Relaxed structures from a DFT study of Fe on Ge's site at the 30° Shockley partial in Ge (Fd-3m)

They can include metastable forms and reference structures, such as a clean host or a free molecule. Learned potentials proposed many of the starting structures, and made any amorphous part.

The defect in the dipole's cell (FeGe575, net moment 2.5 μB), relaxed in r2SCAN:
576
Lattice="21.4749 -19.7064 0.976 20.3655 19.7064 -0.8394 0 0 16.0607" pbc="T T T"
Ge 12.511 9.428 -0.344
Ge 28.773 10.249 -0.275
Ge 17.223 6.149 -0.167
Ge 26.498 6.957 -0.181
Ge 19.522 9.421 -0.155
Ge 26.473 9.409 -0.196
Ge 14.849 10.247 -0.223
Ge 14.867 12.72 -0.206
Ge 21.947 2.861 -0.05
Ge 17.279 3.689 -0.095
Ge 24.252 3.682 -0.073
Ge 24.191 6.138 -0.133
Ge 19.545 6.961 -0.136
Ge 21.842 10.235 -0.149
Ge 21.848 12.695 -0.121
Ge 17.209 13.53 -0.136
Ge 24.164 13.513 -0.147
Ge 17.263 15.994 -0.057
Ge 24.202 15.971 -0.079
Ge 19.608 16.81 -0.032
Ge 19.75 -0.415 0.088
Ge 15.199 0.406 0.073
Ge 22.05 0.403 0.068
Ge 12.935 -0.429 0.154
Ge 12.969 -2.9 0.287
Ge 26.897 -2.869 0.266
Ge 29.316 -6.965 0.417
Ge 31.65 -3.626 0.425
Ge 10.746 -6.303 0.462
Ge 31.642 -6.109 0.511
Ge 10.739 -3.896 0.459
Ge 8.409 -7.025 0.585
Ge 6.139 -2.895 0.699
Ge 33.971 -2.737 0.692
Ge 6.203 -0.409 0.874
Ge 3.946 0.428 0.974
Ge 41.281 -0.424 1.115
Ge 38.994 0.413 1.165
Ge 4.233 2.886 1.205
Ge 6.602 3.688 1.281
Fe 34.253 -0.449 1.402
Ge 6.649 6.156 1.369
Ge 34.577 3.755 1.519
Ge 34.585 6.194 1.551
Ge 8.998 6.944 1.578
Ge 11.345 10.282 1.633
Ge 13.711 6.14 1.742
Ge 29.966 7.001 1.685
Ge 29.946 9.442 1.701
Ge 9.6 -0.652 1.792
Ge 11.435 2.812 1.752
Ge 32.296 2.906 1.768
Ge 13.755 3.674 1.83
Ge 27.673 6.146 1.814
Ge 16.039 6.965 1.823
Ge 16.024 9.431 1.797
Ge 18.354 10.244 1.847
Ge 25.313 10.225 1.819
Ge 25.311 12.676 1.842
Ge 18.46 2.864 1.937
Ge 25.428 2.863 1.935
Ge 20.774 3.68 1.944
Ge 27.725 3.69 1.876
Ge 20.713 6.138 1.881
Ge 23.027 6.954 1.873
Ge 23.001 9.41 1.856
Ge 18.365 12.707 1.874
Ge 20.694 13.521 1.894
Ge 25.565 0.405 2.028
Ge 20.745 15.981 1.969
Ge 23.069 16.806 1.951
Ge 16.288 -0.419 2.134
Ge 23.261 -0.417 2.064
Ge 30.157 -0.384 2.062
Ge 11.749 0.385 2.134
Ge 18.589 0.409 2.092
Ge 18.763 -16.82 2.2
Ge 21.083 -15.987 2.176
Ge 21.071 -3.689 2.209
Ge 16.422 -2.876 2.226
Ge 23.385 -2.873 2.213
Ge 21.139 -13.527 2.255
Ge 16.524 -12.691 2.313
Ge 23.465 -12.71 2.266
Ge 16.526 -10.24 2.337
Ge 23.482 -10.246 2.299
Ge 18.837 -9.42 2.296
Ge 25.811 -9.434 2.343
Ge 18.814 -6.965 2.281
Ge 25.8 -6.969 2.322
Ge 14.173 -6.166 2.349
Ge 21.127 -6.147 2.269
Ge 14.128 -3.711 2.292
Ge 28.095 -3.682 2.314
Ge 28.128 -6.149 2.399
Ge 9.581 -3.009 2.433
Ge 30.416 -2.824 2.372
Ge 30.493 -10.275 2.506
Ge 11.897 -9.464 2.462
Ge 11.882 -7.024 2.482
Ge 32.357 0.548 2.529
Ge 32.836 -6.935 2.554
Ge 7.254 -6.219 2.611
Ge 35.167 -6.09 2.738
Ge 7.276 -3.779 2.652
Ge 35.184 -3.585 2.755
Ge 7.578 0.377 2.798
Ge 37.568 -2.857 2.918
Ge 2.829 -0.427 2.975
Ge 0.545 0.418 3.034
Ge 37.783 -0.391 3.136
Ge 35.509 0.52 3.227
Ge 7.802 2.825 3.27
Ge 35.712 2.947 3.511
Ge 10.177 6.084 3.621
Ge 33.434 7.007 3.579
Ge 10.174 3.587 3.684
Ge 31.12 3.863 3.709
Ge 31.1 6.274 3.703
Ge 12.511 6.946 3.721
Ge 12.512 9.432 3.669
Ge 28.79 10.232 3.738
Ge 17.217 6.143 3.848
Ge 26.51 6.962 3.828
Ge 26.479 9.415 3.816
Ge 14.843 10.269 3.78
Ge 14.852 12.752 3.787
Ge 14.95 2.856 3.882
Ge 28.885 2.879 3.884
Ge 17.273 3.681 3.922
Ge 24.26 3.68 3.938
Ge 24.202 6.137 3.879
Ge 19.54 6.958 3.878
Ge 19.521 9.419 3.856
Ge 21.843 10.235 3.864
Ge 21.855 12.696 3.889
Ge 17.198 13.539 3.876
Ge 24.175 13.513 3.864
Ge 17.244 16.005 3.949
Ge 24.223 15.974 3.929
Ge 28.921 0.408 4.021
Ge 21.955 2.862 3.962
Ge 19.589 16.815 3.985
Ge 19.798 -0.413 4.089
Ge 26.65 -0.417 4.09
Ge 15.076 0.403 4.121
Ge 22.098 0.406 4.068
Ge 22.219 -16.817 4.176
Ge 17.65 -15.956 4.236
Ge 24.558 -15.987 4.196
Ge 17.595 -3.695 4.233
Ge 24.565 -3.694 4.245
Ge 19.899 -2.87 4.205
Ge 12.768 -0.455 4.231
Ge 17.68 -13.507 4.303
Ge 24.621 -13.525 4.278
Ge 19.992 -12.692 4.271
Ge 26.96 -12.713 4.341
Ge 19.999 -10.235 4.301
Ge 22.317 -9.422 4.302
Ge 15.345 -6.973 4.345
Ge 22.296 -6.964 4.287
Ge 24.618 -6.153 4.313
Ge 17.651 -6.15 4.29
Ge 12.971 -2.903 4.309
Ge 26.882 -2.867 4.282
Ge 13.068 -10.268 4.439
Ge 26.988 -10.243 4.365
Ge 15.368 -9.424 4.356
Ge 29.338 -6.943 4.434
Ge 29.327 -9.427 4.485
Ge 10.7 -6.175 4.486
Ge 31.673 -6.078 4.527
Ge 10.683 -3.712 4.49
Ge 31.689 -3.58 4.455
Ge 8.406 -7.025 4.601
Ge 6.183 -2.926 4.704
Ge 34.078 -2.805 4.827
Ge 6.401 -0.459 4.819
Ge 4.099 0.408 4.936
Ge 32.287 0.658 5.05
Ge 41.197 -0.418 5.15
Ge 38.899 0.426 5.211
Ge 4.256 2.877 5.207
Ge 34.454 -0.376 5.268
Ge 6.616 3.68 5.275
Ge 6.659 6.151 5.372
Ge 34.583 3.81 5.523
Ge 34.588 6.236 5.578
Ge 9.004 6.942 5.587
Ge 11.345 10.28 5.648
Ge 32.288 3.016 5.654
Ge 29.959 7.009 5.749
Ge 29.945 9.447 5.743
Ge 11.405 2.794 5.781
Ge 13.738 3.656 5.85
Ge 13.701 6.128 5.76
Ge 27.665 6.153 5.836
Ge 16.031 6.961 5.834
Ge 16.019 9.431 5.8
Ge 25.313 10.221 5.834
Ge 18.465 2.864 5.948
Ge 27.714 3.699 5.882
Ge 20.716 6.139 5.892
Ge 23.03 6.953 5.883
Ge 23.001 9.409 5.868
Ge 18.353 10.24 5.856
Ge 18.368 12.705 5.877
Ge 25.307 12.672 5.862
Ge 20.698 13.52 5.901
Ge 30.244 -0.364 5.981
Ge 25.419 2.865 5.958
Ge 20.777 3.681 5.956
Ge 20.752 15.981 5.97
Ge 23.08 16.808 5.953
Ge 16.326 -0.42 6.099
Ge 23.229 -0.418 6.113
Ge 18.617 0.409 6.074
Ge 25.521 0.408 6.092
Ge 18.751 -16.812 6.228
Ge 21.078 -15.985 6.199
Ge 21.068 -3.689 6.227
Ge 16.426 -2.877 6.232
Ge 23.38 -2.873 6.231
Ge 21.134 -13.524 6.272
Ge 16.534 -12.677 6.327
Ge 23.46 -12.702 6.285
Ge 23.483 -10.24 6.314
Ge 18.84 -9.415 6.315
Ge 18.813 -6.961 6.302
Ge 25.808 -6.959 6.336
Ge 21.126 -6.146 6.288
Ge 14.134 -3.714 6.313
Ge 28.106 -3.663 6.327
Ge 11.577 0.358 6.256
Ge 16.529 -10.229 6.355
Ge 25.814 -9.426 6.361
Ge 11.885 -7.028 6.446
Ge 14.178 -6.169 6.357
Ge 28.139 -6.134 6.411
Ge 30.438 -2.804 6.393
Ge 30.495 -10.277 6.52
Ge 11.898 -9.466 6.452
Ge 32.836 -6.939 6.577
Ge 7.247 -6.226 6.631
Ge 9.549 -3.001 6.581
Ge 7.254 -3.788 6.701
Ge 35.179 -6.139 6.782
Ge 35.212 -3.665 6.859
Ge 2.889 -0.423 6.922
Ge 7.396 0.413 6.92
Ge 37.578 -2.874 6.955
Ge 0.598 0.418 6.992
Ge 37.745 -0.406 7.23
Ge 9.532 -0.648 7.253
Ge 7.766 2.846 7.303
Ge 35.446 0.453 7.376
Ge 35.658 2.918 7.503
Ge 10.168 6.087 7.64
Ge 33.43 7.025 7.607
Ge 10.155 3.593 7.705
Ge 31.157 3.717 7.733
Ge 31.136 6.175 7.724
Ge 12.505 6.942 7.736
Ge 12.513 9.426 7.683
Ge 26.498 6.959 7.847
Ge 26.473 9.41 7.834
Ge 14.851 10.243 7.799
Ge 28.774 10.249 7.755
Ge 14.874 12.714 7.813
Ge 14.966 2.855 7.893
Ge 28.871 2.895 7.894
Ge 17.281 3.689 7.932
Ge 17.223 6.149 7.857
Ge 24.191 6.139 7.897
Ge 19.546 6.961 7.89
Ge 19.522 9.421 7.869
Ge 21.843 10.235 7.878
Ge 21.848 12.695 7.904
Ge 17.215 13.521 7.889
Ge 24.165 13.512 7.88
Ge 24.202 15.971 7.947
Ge 29.06 0.446 7.99
Ge 21.945 2.862 7.98
Ge 24.25 3.684 7.956
Ge 17.275 15.983 7.966
Ge 19.617 16.809 7.996
Ge 19.748 -0.414 8.119
Ge 26.758 -0.41 8.08
Ge 15.201 0.406 8.103
Ge 22.048 0.405 8.098
Ge 22.235 -16.818 8.183
Ge 24.572 -15.991 8.199
Ge 19.889 -2.87 8.222
Ge 12.936 -0.429 8.184
Ge 17.615 -15.979 8.258
Ge 17.663 -13.521 8.322
Ge 24.627 -13.528 8.285
Ge 19.981 -12.703 8.289
Ge 19.996 -10.243 8.317
Ge 22.316 -9.425 8.319
Ge 22.3 -6.964 8.301
Ge 17.64 -6.147 8.308
Ge 24.623 -6.149 8.327
Ge 17.586 -3.691 8.251
Ge 24.57 -3.688 8.258
Ge 12.97 -2.901 8.318
Ge 26.892 -2.865 8.297
Ge 26.967 -12.722 8.35
Ge 26.989 -10.25 8.378
Ge 15.362 -9.426 8.375
Ge 15.334 -6.975 8.364
Ge 13.049 -10.238 8.463
Ge 29.326 -9.432 8.499
Ge 29.33 -6.946 8.451
Ge 10.748 -6.305 8.494
Ge 31.665 -6.088 8.548
Ge 10.74 -3.897 8.49
Ge 31.667 -3.591 8.487
Ge 8.41 -7.025 8.615
Ge 6.139 -2.897 8.727
Ge 34.04 -2.827 8.88
Ge 6.203 -0.41 8.897
Ge 3.947 0.428 8.995
Ge 41.299 -0.426 9.134
Ge 39.017 0.418 9.192
Ge 4.234 2.886 9.234
Ge 6.602 3.687 9.309
Ge 34.27 -0.386 9.388
Ge 6.649 6.155 9.398
Ge 34.57 3.765 9.556
Ge 34.585 6.205 9.589
Ge 8.998 6.941 9.607
Ge 29.958 7.015 9.727
Ge 29.942 9.452 9.739
Ge 11.347 10.27 9.662
Ge 9.598 -0.653 9.821
Ge 11.435 2.811 9.781
Ge 32.265 2.995 9.779
Ge 13.712 6.137 9.771
Ge 27.667 6.155 9.848
Ge 16.041 6.958 9.849
Ge 16.028 9.421 9.82
Ge 25.313 10.225 9.85
Ge 13.755 3.671 9.859
Ge 27.715 3.7 9.909
Ge 20.712 6.14 9.911
Ge 23.027 6.955 9.904
Ge 23 9.411 9.886
Ge 18.357 10.237 9.874
Ge 18.372 12.699 9.901
Ge 25.31 12.677 9.872
Ge 20.698 13.517 9.922
Ge 18.46 2.866 9.968
Ge 25.421 2.867 9.967
Ge 20.774 3.682 9.975
Ge 20.75 15.976 9.998
Ge 23.074 16.805 9.979
Ge 23.253 -0.416 10.099
Ge 30.1 -0.392 10.074
Ge 18.589 0.411 10.124
Ge 25.552 0.409 10.066
Ge 18.767 -16.817 10.232
Ge 21.088 -15.987 10.206
Ge 21.067 -3.689 10.239
Ge 23.38 -2.872 10.243
Ge 16.289 -0.418 10.166
Ge 11.748 0.383 10.163
Ge 21.14 -13.527 10.284
Ge 16.527 -12.688 10.348
Ge 23.465 -12.709 10.297
Ge 23.482 -10.246 10.329
Ge 18.837 -9.42 10.328
Ge 18.813 -6.965 10.312
Ge 21.126 -6.147 10.3
Ge 14.128 -3.71 10.324
Ge 28.087 -3.68 10.347
Ge 16.422 -2.874 10.257
Ge 16.525 -10.238 10.371
Ge 25.811 -9.433 10.374
Ge 25.8 -6.968 10.352
Ge 14.173 -6.164 10.382
Ge 28.128 -6.146 10.431
Ge 30.408 -2.823 10.425
Ge 32.256 0.636 10.416
Ge 30.493 -10.279 10.536
Ge 11.897 -9.46 10.503
Ge 11.881 -7.021 10.518
Ge 9.58 -3.01 10.463
Ge 32.842 -6.95 10.591
Ge 7.253 -6.22 10.642
Ge 7.275 -3.78 10.683
Ge 35.191 -6.163 10.789
Ge 7.574 0.375 10.826
Ge 35.236 -3.695 10.867
Ge 37.608 -2.897 10.96
Ge 2.842 -0.429 10.997
Ge 0.562 0.414 11.058
Ge 37.902 -0.44 11.188
Ge 35.641 0.384 11.316
Ge 7.801 2.822 11.3
Ge 35.702 2.87 11.505
Ge 33.438 6.997 11.624
Ge 10.172 3.583 11.714
Ge 10.176 6.079 11.651
Ge 31.098 6.282 11.742
Ge 12.513 9.42 11.7
Ge 31.111 3.874 11.757
Ge 12.51 6.937 11.75
Ge 26.477 9.417 11.85
Ge 14.852 10.232 11.814
Ge 28.789 10.234 11.776
Ge 14.874 12.699 11.83
Ge 14.95 2.856 11.913
Ge 28.877 2.886 11.914
Ge 17.216 6.144 11.879
Ge 24.2 6.139 11.912
Ge 19.54 6.958 11.909
Ge 26.508 6.965 11.863
Ge 19.521 9.419 11.889
Ge 21.843 10.235 11.895
Ge 21.855 12.696 11.922
Ge 17.211 13.514 11.91
Ge 24.175 13.513 11.896
Ge 21.954 2.863 11.995
Ge 17.273 3.682 11.953
Ge 24.259 3.682 11.973
Ge 17.263 15.974 11.998
Ge 24.223 15.974 11.961
Ge 19.602 16.805 12.019
Ge 19.797 -0.412 12.123
Ge 26.652 -0.415 12.122
Ge 22.097 0.407 12.105
Ge 28.922 0.415 12.058
Ge 22.222 -16.819 12.206
Ge 24.559 -15.989 12.225
Ge 19.898 -2.869 12.237
Ge 15.075 0.403 12.152
Ge 17.635 -15.988 12.267
Ge 17.671 -13.529 12.335
Ge 24.621 -13.527 12.308
Ge 19.986 -12.706 12.302
Ge 19.993 -10.246 12.332
Ge 22.313 -9.429 12.332
Ge 22.292 -6.969 12.316
Ge 17.651 -6.151 12.322
Ge 24.614 -6.156 12.342
Ge 17.594 -3.695 12.265
Ge 24.557 -3.696 12.273
Ge 12.97 -2.902 12.34
Ge 26.871 -2.867 12.312
Ge 12.767 -0.454 12.262
Ge 26.96 -12.716 12.371
Ge 26.987 -10.246 12.395
Ge 15.368 -9.425 12.389
Ge 15.345 -6.974 12.377
Ge 13.07 -10.274 12.477
Ge 29.325 -9.433 12.515
Ge 29.335 -6.95 12.464
Ge 10.698 -6.171 12.519
Ge 10.681 -3.709 12.522
Ge 31.69 -3.6 12.493
Ge 8.405 -7.023 12.636
Ge 31.672 -6.094 12.557
Ge 6.183 -2.926 12.735
Ge 34.083 -2.85 12.871
Ge 6.4 -0.459 12.851
Ge 4.097 0.406 12.969
Ge 32.35 0.611 12.989
Ge 41.246 -0.43 13.184
Ge 38.969 0.41 13.249
Ge 4.255 2.875 13.238
Ge 34.505 -0.433 13.329
Ge 6.615 3.677 13.305
Ge 6.657 6.147 13.402
Ge 34.603 3.734 13.556
Ge 34.6 6.182 13.605
Ge 9.002 6.936 13.617
Ge 32.301 2.966 13.664
Ge 11.343 10.267 13.677
Ge 11.404 2.794 13.812
Ge 13.7 6.127 13.793
Ge 29.964 7 13.793
Ge 16.022 9.423 13.842
Ge 29.946 9.442 13.779
Ge 13.737 3.655 13.881
Ge 27.718 3.698 13.921
Ge 20.714 6.14 13.924
Ge 27.666 6.152 13.869
Ge 16.032 6.955 13.87
Ge 23.028 6.954 13.916
Ge 22.999 9.409 13.901
Ge 18.354 10.236 13.893
Ge 25.311 10.222 13.867
Ge 18.371 12.699 13.92
Ge 25.305 12.673 13.894
Ge 20.7 13.517 13.936
Ge 30.287 -0.377 13.982
Ge 18.464 2.866 13.981
Ge 25.423 2.864 13.992
Ge 20.776 3.682 13.988
Ge 20.756 15.978 14.01
Ge 23.081 16.807 13.987
Ge 16.325 -0.42 14.13
Ge 23.237 -0.417 14.147
Ge 18.615 0.41 14.106
Ge 25.533 0.407 14.131
Ge 21.077 -15.988 14.229
Ge 18.755 -16.823 14.259
Ge 21.134 -13.528 14.303
Ge 23.459 -12.706 14.315
Ge 23.481 -10.243 14.344
Ge 18.837 -9.422 14.345
Ge 18.811 -6.966 14.333
Ge 21.124 -6.149 14.318
Ge 14.134 -3.714 14.344
Ge 21.067 -3.69 14.258
Ge 28.093 -3.669 14.348
Ge 16.426 -2.876 14.263
Ge 23.379 -2.874 14.263
Ge 11.575 0.358 14.287
Ge 16.532 -12.693 14.358
Ge 16.527 -10.241 14.385
Ge 25.811 -9.43 14.39
Ge 25.803 -6.964 14.364
Ge 14.177 -6.168 14.388
Ge 28.133 -6.141 14.439
Ge 30.423 -2.822 14.416
Ge 11.897 -9.466 14.483
Ge 11.885 -7.028 14.476
Ge 30.492 -10.285 14.55
Ge 32.831 -6.956 14.609
Ge 9.547 -2.999 14.613
Ge 7.245 -6.224 14.665
Ge 7.252 -3.786 14.733
Ge 35.184 -6.184 14.802
Ge 35.213 -3.73 14.887
Ge 37.576 -2.889 14.979
Ge 2.894 -0.424 14.963
Ge 0.605 0.413 15.039
Ge 7.393 0.413 14.954
Ge 37.775 -0.418 15.224
Ge 9.53 -0.646 15.286
Ge 7.765 2.847 15.335
Ge 35.467 0.316 15.511
Ge 35.66 2.822 15.547
Ge 33.438 7.004 15.626
Ge 10.154 3.593 15.737
Ge 10.167 6.087 15.672
Ge 31.191 3.661 15.774
Ge 31.152 6.133 15.753
Ge 12.505 6.943 15.769
Ge 14.965 2.855 15.925
Ge 28.888 2.883 15.923
Ge 29.116 0.437 16.022
Ge 26.795 -0.413 16.109
Ge 22.233 -16.82 16.215
Ge 24.57 -15.994 16.23
Ge 17.599 -16.001 16.288
Ge 24.625 -13.532 16.316
Ge 19.977 -12.711 16.32
Ge 19.994 -10.249 16.348
Ge 22.314 -9.428 16.349
Ge 22.3 -6.966 16.331
Ge 17.64 -6.15 16.338
Ge 17.586 -3.693 16.281
Ge 24.572 -3.688 16.288
Ge 19.89 -2.871 16.253
Ge 17.659 -13.539 16.353
Ge 26.964 -12.729 16.381
Ge 26.983 -10.258 16.408
Ge 15.361 -9.431 16.402
Ge 15.333 -6.979 16.393
Ge 24.623 -6.15 16.357
Ge 13.051 -10.253 16.485
Ge 29.317 -9.444 16.528
